Simulation summary

bare Mo(110), surface Mo atom (bonded to 10 Mo, and to Cl and Hf of the adsorbate; 0.1 Å above the adsorbate-free surface's top heavy atom; one of 3 alike) beside the adsorbed product of the step HfCl4 → HfCl3* + Cl*, coverage 0.89 per nm² | r2SCAN on r2SCAN+rVV10 geometries (remark: the product may have lower forms) | ground-state Bader charge of Mo: 0.09 e | q_Bader(Mo) with the core hole (hole charge included): -0.35 e | initial-state ΔBE(Mo 3d5/2) range across like atoms (max − min): 0.07 eV